Calculated properties

compound  space group  case  functional  remark  result
4H-silicon carbide  -  F-Ti pair (F_C–Ti_Si), 4H polytype, charge 0, spin 1/2, on the hexagonal site of Si and the quasi-cubic site of C, about Cs symmetry, nucleus: Si with 3 C at 1.86 to 1.93 Å, 2.88 Å from the atom with the most spin, mean of 2 alike  HSE06 hybrid DFT  the isotropic part lacks core polarization  isotropic ²⁹Si hyperfine coupling a -59.3 MHz; axial ²⁹Si hyperfine coupling b (A∥ = a + 2b) -11.4 MHz
gas-phase reaction LaCp2(nPr) → LaCp2 + nPr  -  -  a collision-limit estimate on CCSD(T)//PBE0-D3(BJ)  not checked against measurements; a large T1 diagnostic  log10 of an upper bound on the high-pressure rate constant in s⁻¹ (200 °C) -9.4; log10 of an upper bound on the high-pressure rate constant in s⁻¹ (300 °C) -4.2; log10 of an upper bound on the high-pressure rate constant in s⁻¹ (400 °C) -0.5
amorphous In-Zn-O with In:Zn = 1:3  -  O atom (bonded to 2 In and 2 Zn; 2.86 Å from the defect) at interstitial H (charge -1; as H on metal; nearest metals In at 1.8 Å, Zn at 2.5 Å, Zn at 2.6 Å, Zn at 2.7 Å and Zn at 3.2 Å)  LAK on r²SCAN geometries  such values missed their lab check; a learned potential made the glass; usually not the lowest form at this charge  quadrupole coupling C_Q of ¹⁷O -2.37 MHz
am-In₂O₃  -  O atom (bonded to 4 In at 2.08 to 2.29 Å) (the higher in coupling of 2 such), defect-free quenched configuration #6  r²SCAN with semicore states  such values missed their lab check; a learned potential made the glass  quadrupole coupling C_Q of ¹⁷O 2.25 MHz
bare α-Al2O3(1-102)  -  ordered monolayer of the thiol C6H6S (R-SH → RS* + H*, R = phenyl, H* on a surface anion), 2.74 molecules per nm², 2 per cell  rev-vdW-DF2  this kind of calculation missed its lab check; such tilts were far too large  mean tilt of the tails from the surface normal 72.5 degrees
interstitial Mo in amorphous Zn₂SiO₄  -  q = 0, mean over supercells  r²SCAN+rVV10 on r²SCAN geometries  not checked against measurements; a learned potential made the glass; charge or spin leaves the guest in some cells; a saddle is unconfirmed; a lower path may be missing  barrier to migrate 10 Å from its lowest site 2.94 eV
gallium aluminum phosphide Ga₃AlP₄  P4̄3m, #215  Mg interstitial (Mgᵢ), chemically ordered alloy  r2SCAN meta-GGA  -  Bader charge of the Mg atom (defect charge +2) 1.65 e; Bader charge of the Mg atom (defect charge 0) 1.62 e
adsorbed Ni monomer on the clean (001) surface of beta-Mo₂N  -  -  RPBE  the same calculation in r2SCAN+rVV10 missed its lab check on barriers  hopping diffusion barrier in the easiest direction 0.886 eV; hopping diffusion barrier in the second easiest direction 0.899 eV
amorphous 3:2:1 indium-gallium-zinc oxide  -  O atom (bonded to 2 In, 1 Ga and 1 Zn; 2.74 Å from the defect) at interstitial H (charge -1; as a hydroxyl; nearest metals Zn at 2.2 Å, Zn at 2.4 Å, Zn at 2.5 Å, In at 3.0 Å and In at 3.1 Å)  r2SCAN meta-GGA  not checked against measurements; a learned potential made the glass; the structure isn't a minimum in HSE06; it may ionize in a larger cell; metals trap two of the electrons, and in HSE06 such forms are almost never as stable as charge +1; without the cell's charged background, about 0.2 eV higher per unit of positive charge; with the core hole its sign may differ  initial-state O 1s binding-energy shift (relative to its element's mean in the defect-free film) 0.03 eV; initial-state O 1s binding-energy shift (relative to the same atom without the defect) -0.06 eV
the reaction Hf(N(CH3)2)2(Cp)* → Hf(N(CH3)2)(Cp)* + N(CH3)2* on Si-terminated HfSi(210) (axes b < c < a)  -  -  RPBE//rev-vdW-DF2  this method puts whole depositions too far uphill  reaction energy (each species adsorbed separately) 0.01 eV
m-ZrO₂(1̄11) carrying 2.3 terminal OH/nm², 2.3 bridging OH/nm² and 2.3 H₂O/nm²  -  reaction O-H* + ZrCp(NMe2)3 → O-Zr(C5H5)(NMe2)2* + HNMe2 (first ligand exchange), slab model with a 1.33 nm² lateral cell  transition-state theory on HSE06-D3(BJ)//r²SCAN+rVV10  r2SCAN+rVV10 missed its lab check on barriers; a lower path may exist  log10 of the rate constant of crossing the barrier in s⁻¹ (from the adsorbed state, 100 °C) 10.5; log10 of the rate constant of crossing the barrier in s⁻¹ (from the adsorbed state, 200 °C) 11.1; log10 of the rate constant of crossing the barrier in s⁻¹ (from the adsorbed state, 300 °C) 11.5; log10 of the rate constant of crossing the barrier in s⁻¹ (from the adsorbed state, 400 °C) 11.8
fluorinated Ia-3 Y₂O₃(111) carrying 9.3 F per square nanometre  -  etch step *YF2 + *O + HF(g) + H2O(g) → *YF2-F + *O-H + H2O(g) (HF splitting its H-F bond over YF2 and O, with H2O as the proton's relay), before the step the site Y has bonds of 2.20, 2.22, 2.28 and 2.33 (to O) and 2.29 and 2.38 Å (to F), 1.94 nm² slab cell  r²SCAN+rVV10  not checked against measurements; no saddle was found; the barrier from the intact adsorbed state is unknown; the surface has many forms, and lower ones may exist  activation barrier (from the start of the path) 0.00 eV; overall barrier (largest rise from any state to a later one, desorption included) 0.61 eV
a shorted capacitor of polar (Pca21) ZrO2 (001) between Ti-ended TiN(111) electrodes  -  8 cation planes thick, rock-salt TiN strained to fit the film, abrupt single-domain model, polarization counted from cubic fluorite, with 1/2 F added for each outermost cation at its top interface, polarized toward the top interface, at the interface that the polarization points toward  r²SCAN+rVV10  not checked against measurements  areal density of contacts from the film's Zr to the electrode's Ti 25.0 per nm²; shortest length of contacts from the film's Zr to the electrode's Ti 2.87 Å; mean length of contacts from the film's Zr to the electrode's Ti 3.33 Å
amorphous 2:1:2 indium-gallium-zinc oxide  -  In atom (bonded to 6 O; 2.64 Å from the defect) at interstitial H (charge +1; as a hydroxyl; nearest metals Zn at 2.4 Å, Zn at 2.4 Å, In at 2.5 Å, In at 2.6 Å and Ga at 2.7 Å)  HSE06 on r²SCAN geometries  such values missed their lab check, which had only other elements; a learned potential made the glass  quadrupole coupling C_Q of ¹¹⁵In -75 MHz
hafnium silicate  I4₁/amd, #141  Sc at the Hf position (Sc_Hf), charge +1, spin 1, about C1 symmetry, nucleus: Si with 4 O at 1.60 to 1.67 Å, 3.28 Å from the atom with the most spin  PBEsol on HSE06 geometries  a lower, rearranged state exists  net spin on the atom (in its Voronoi cell) -0.008 electrons
Si–N bond cleavage in the silicon nitride cluster model Si(NH₂)F₂-NHSiH₃ by HF with HCl in aqueous solution  -  3 extra explicit H2O, [preassociated etchant] = 1 M, associative mechanism  LC-ωPBE-D3(BJ)/SMD//B3LYP-D4  this method missed its lab check; probably overstates the barrier, as another protonated group would leave first; ωB97M-V's Si-N barriers are far below those from measured etch rates  Gibbs energy barrier at 25 °C (largest rise from the reactants or any minimum reached first) 63.4 kJ/mol; log10 of the Eyring rate per bond in s⁻¹ (25 °C, 1 mol/L of preassociated etchant) 1.7
the reaction Si3H8* → SiH3SiHSiH3* + H* on Ni/Si-terminated NiSi(111) precovered with 0.6 iPr-dad per nm²  -  1.54 nm² cell, iPr-dad: 1,4-diisopropyl-1,4-diazabutadiene  optB88-vdW//rev-vdW-DF2  the same calculation in rev-vdW-DF2 missed its lab check on clean surfaces' barriers; an adsorbed state may be short-lived; getting through the layer probably has a higher barrier; no saddle, as the path falls straight to the products  energy of the proposed path's top above the adsorbed reactant 0.15 eV
(101) surface of low cristobalite (SiO₂) carrying 2.4 Me3SiO and 2.4 OH groups per nm²  -  band of the bend of OH bonded to Si (mixed with the rock of CH3 bonded to Si; 2 modes per cell), computational cell 1.6 nm² in area  DFT (PBEsol)  not checked against measurements; one of several forms of this termination; less sure, as it couples to atoms that were held; rough, from few k-points  infrared intensity (per cell, summed over both in-plane directions) 120 km/mol
V2AlC  P63/mmc  Ir migration by the vacancy mechanism, on Al's site, paired with a vacancy of Al  r2SCAN meta-GGA  not checked against measurements; activation energies built on it missed their lab check  migration barrier (within the (001) plane) 1.21 eV; top of the highest hop in which the guest moves (above the lowest guest-vacancy pair) 1.21 eV
pristine Co(0001)  -  ordered monolayer of the phosphonic acid C12H24F3O3P (R-PO(OH)2 → RPO3H* + ½ H2, R = 12,12,12-trifluorododecyl)  optB88-vdW on rev-vdW-DF2 geometries  not checked against measurements; a small difference, which magnifies errors  reaction energy per added molecule (on going from 3.17 to 3.81 per nm², negative if favourable) -3.3 eV; reaction energy per added molecule (on going from 3.81 to 4.76 per nm², negative if favourable) -3.3 eV
combined attack of HF and H₃O⁺ on a GeH₂(OH)-SiH₃ cluster representing SiGe with Ge–Si bond rupture in aqueous medium  -  adduct-free direct pathway, 1 M etchant as a preformed complex, 3 added explicit waters  ωB97M-V/SMD//B3LYP-D4  this method missed its lab check; ωB97M-V's barriers for Ge and SiGe are far above those from measured etch rates  Gibbs energy barrier at 25 °C (largest rise from the reactants or any minimum reached first) 170.1 kJ/mol; log10 of the Eyring rate per bond in s⁻¹ (25 °C, 1 mol/L of preassociated etchant) -17.0
silicon carbodiimide nitride  Aea2, #41  Be at the C position (Be_C)  G0W0 from r²SCAN + r²SCAN relaxation energies  the host's gap may be too narrow; not converged with the cell's size; not checked against measurements  transition level above valence band (-1/-2) 3.65 eV
initially bare Pd(111), after adsorbing 15.3 Br per nm²  -  0.79 nm² cell  r²SCAN+rVV10  a rebuilt layer, which a real surface needn't reach; its electronic state is in doubt; r2SCAN+rVV10's magnetism here may be an artefact  number of broken back bonds in the cell 30
Tm-substituted polar orthorhombic HfO₂ with Tm on 12.5% of cation sites and 3.12% of the O sites vacant to compensate it  -  zero stress, single Hf₂₈Tm₄O₆₂ SQS, homogeneous polarization switching via Pbcm, O ions crossing the cation planes  r2SCAN meta-GGA  the same calculation in r2SCAN+rVV10 missed its lab check; real films switch at far lower fields  intrinsic coercive field from the path's steepest slope (forward) 24.8 MV/cm; intrinsic coercive field from the path's steepest slope (backward) 31.1 MV/cm
amorphous GeO2  -  one Ar atom, at one cell's bottleneck, in a ring of 7 Ge and 7 O atoms, centred 1.51 Å from the nearest atom of the undisturbed glass, closest contact Ar to O 2.69 Å  PBE0-D3(BJ) on r²SCAN+rVV10 geometries  not checked against measurements; a learned potential made the glass  barrier to permeation (highest point of the easiest path through the glass, relative to the free gas) 1.78 eV; barrier to diffusion (highest point of the easiest path through the glass, relative to the lowest site) 2.02 eV
the aqueous cleavage of the Ta-N bond of TaO(OH)2-NHTaO(OH)2 (a cluster model of the oxidised surface of a nitride of Ta) by HO2⁻ (keeping its O-O bond)  -  3 further explicit waters, etchant at 1 mol/L, a path on which the metal first binds the new group  ωB97M-V/C-PCM//B3LYP-D4  this method missed its lab check; includes the metal's uptake of water; the metal may hold too few waters; forms with a further bridge, which can be much lower, were left out  Gibbs energy of the first transition state relative to the separated reactants (Ta-O forms, 25 °C) -181.5 kJ/mol; Gibbs energy of the first intermediate relative to the separated reactants (with the bond whole and a new group other than water on the metal, 25 °C) -219.7 kJ/mol; Gibbs energy of the second transition state relative to the separated reactants (H transfer, 25 °C) -206.0 kJ/mol; Gibbs energy of the second intermediate relative to the separated reactants (with the bond whole and a new group other than water on the metal, 25 °C) -251.3 kJ/mol; Gibbs energy of the third intermediate relative to the separated reactants (with the bond whole and a new group other than water on the metal, 25 °C) -258.5 kJ/mol
a free-standing (-111) film of 6 cation layers cut from monoclinic (P21/c) Hf0.5Zr0.5O2  -  Hf and Zr in alternate planes, with 2 H2O taken up on each face, doped with 1 La for Hf and 1 interstitial H per 44 Å² cell, dopants in the second cation layer at the face with the higher vacuum level before doping  one-shot HSE06 on r²SCAN+rVV10 orbitals and geometries  not checked against measurements; sensitive to the arrangement of H; the k-mesh can miss a band edge  ionisation energy (face with the higher vacuum level before doping) 7.43 eV; ionisation energy (face with the lower vacuum level before doping) 7.17 eV; electron affinity (face with the higher vacuum level before doping) 1.99 eV; electron affinity (face with the lower vacuum level before doping) 1.72 eV; calculated band gap (counting any surface states) 5.44 eV
the aqueous cleavage of the Si-Ge bond of SiH2(GeH3)-GeH3 (a cluster model of SiGe) by F⁻ with NH4⁺  -  3 further explicit waters, etchant at 1 mol/L, its parts already together, associative path  ωB97M-V/SMD//B3LYP-D4  this method missed its lab check; no saddle was found, so a constrained structure stands in for it  Gibbs energy of the third transition state relative to the separated reactants (Si-O forms, 25 °C) 70.9 kJ/mol
t-phase ZrO₂ (space group P42/nmc) with 6.25 cation% Sc and 3.12 cation% W  -  fully relaxed Zr₂₉Sc₂WO₆₄ supercell, one special quasi-random structure  r²SCAN+rVV10  -  effective coordination number of O 3.2; mean bond length of O 2.134 Å
the reaction Al(CH3CH(CH2)CH3)2(dmap)* → Al(CH3CH(CH2)CH3)2* + dmap* on Al-terminated NiAl(100)  -  dmap: 1-dimethylamino-2-propoxide  rev-vdW-DF2  -  Al-O distance in the transition state (breaking bond) 3.36 Å; magnitude of the transition state's imaginary frequency (rigid slab) 41 cm-1; zero-point correction to the forward barrier -0.04 eV
amorphous Ga-Zn oxide (Ga:Zn = 1:2)  -  O atom (of a hydroxyl; neighbours Ga at 1.89 Å (which has 4 O), Zn at 2.03 Å (4 O); H at 0.969 Å; 0.97 Å from the defect) at interstitial H (charge -1; as a hydroxyl; nearest metals Ga at 2.5 Å, Zn at 2.6 Å, Ga at 2.7 Å, Zn at 2.7 Å and Zn at 2.7 Å)  LAK ΔSCF on r²SCAN geometries  a learned potential made the glass; metals trap two of the electrons, and in HSE06 such forms are almost never as stable as charge +1; without the cell's charged background, about 0.2 eV higher per unit of positive charge  core-level O 1s binding-energy shift (relative to its element's mean in the defect-free film) 1.58 eV
H_i in a-In-Si-O (In:Si = 5:1)  -  sample-averaged value  r²SCAN + transition-state theory  a learned potential made the glass; the activation energy is too high, to judge by measurements on In-Ga-Zn oxides  log10 of the defect's diffusivity in cm²/s (at 100 °C, Fermi level at the conduction band minimum, with trapping at charge -1) -19.0; log10 of the defect's diffusivity in cm²/s (at 200 °C, Fermi level at the conduction band minimum, with trapping at charge -1) -15.3; log10 of the defect's diffusivity in cm²/s (at 300 °C, Fermi level at the conduction band minimum, with trapping at charge -1) -12.9; log10 of the defect's diffusivity in cm²/s (at 400 °C, Fermi level at the conduction band minimum, with trapping at charge -1) -11.2